Simulation summary

ordered Sn$_{0.2}$Ge$_{0.4}$Si$_{0.4}$ [Cm, no. 8]
functional: GFN1-xTB (tight binding)
Debye temperature (elastic): 311.9 K

Ga$_3$AlN$_2$P$_2$ [Cmm2, no. 35]
functional: PBEsol
remark: doubtful
Debye temperature (elastic): 505.1 K

Pd$_3$Fe [I4/mmm, no. 139]
functional: MACE-MPA-0 (machine-learned potential)
Debye temperature (elastic): 340.0 K

omeiite (OsAs$_2$) [Pnnm, no. 58]
functional: r2SCAN
Debye temperature (elastic): 445.1 K